Ca5Cu2Ag (I4/mcm) by r2SCAN meta-GGA => zz component of the Cu electric-field-gradient tensor in its principal axis system -2.25 ×10²¹ V/m², electric field gradient asymmetry η at the copper nucleus 0.33, Cu NQCC (absolute value) 11.9 MHz, highest Cu NQR frequency 6.08 MHz, zz component of the Ag electric-field-gradient tensor in its principal axis system -4.84 ×10²¹ V/m², electric field gradient asymmetry η at the silver nucleus 0.00
Mg14ZnMnO16 (P4/mmm) by r2SCAN+U => zz component of the Zn electric-field-gradient tensor in its principal axis system 0.011 ×10²¹ V/m², electric field gradient asymmetry η at the zinc nucleus 0.07, Zn NQCC (absolute value) 0.033 MHz, highest Zn NQR frequency 0.010 MHz, zz component of the Mn electric-field-gradient tensor in its principal axis system -1.89 ×10²¹ V/m², electric field gradient asymmetry η at the manganese nucleus 0.00
Mg5PdAu2Sn2 (P4/mbm) by r2SCAN meta-GGA => zz component of the Pd electric-field-gradient tensor in its principal axis system -7.91 ×10²¹ V/m², electric field gradient asymmetry η at the palladium nucleus 0.00, Pd NQCC (absolute value) 126 MHz, highest Pd NQR frequency 37.9 MHz
Pd5Pt2Ag2 (P-1) by r2SCAN meta-GGA => zz component of the Ag electric-field-gradient tensor in its principal axis system -0.52 ×10²¹ V/m², electric field gradient asymmetry η at the silver nucleus 0.62
Y2TaRuSi2 (P-4m2) by r2SCAN meta-GGA => zz component of the Y electric-field-gradient tensor in its principal axis system -3.12 ×10²¹ V/m², electric field gradient asymmetry η at the yttrium nucleus 0.08, zz component of the Ta electric-field-gradient tensor in its principal axis system 4.84 ×10²¹ V/m², electric field gradient asymmetry η at the tantalum nucleus 0.00, Ta NQCC (absolute value) 371 MHz, highest Ta NQR frequency 79.5 MHz
Ca6Pb2NH (Fm-3m) by r2SCAN meta-GGA => zz component of the Ca electric-field-gradient tensor in its principal axis system -2.62 ×10²¹ V/m², electric field gradient asymmetry η at the calcium nucleus 0.00, Ca NQCC (absolute value) 2.58 MHz, highest Ca NQR frequency 0.553 MHz, zz component of the Pb electric-field-gradient tensor in its principal axis system 0.00 ×10²¹ V/m², zz component of the N electric-field-gradient tensor in its principal axis system 0.00 ×10²¹ V/m²
CuMn2O6 (P-31m) by r2SCAN+U => zz component of the Cu electric-field-gradient tensor in its principal axis system -6.42 ×10²¹ V/m², electric field gradient asymmetry η at the copper nucleus 0.37, Cu NQCC (absolute value) 34.2 MHz, highest Cu NQR frequency 17.5 MHz, zz component of the Mn electric-field-gradient tensor in its principal axis system -0.64 ×10²¹ V/m², electric field gradient asymmetry η at the manganese nucleus 0.74
CsKHgF6 (P3m1) by r2SCAN meta-GGA => zz component of the Cs electric-field-gradient tensor in its principal axis system 0.50 ×10²¹ V/m², electric field gradient asymmetry η at the cesium nucleus 0.05, Cs NQCC (absolute value) 0.041 MHz, highest Cs NQR frequency 0.009 MHz, zz component of the K electric-field-gradient tensor in its principal axis system -0.53 ×10²¹ V/m², electric field gradient asymmetry η at the potassium nucleus 0.02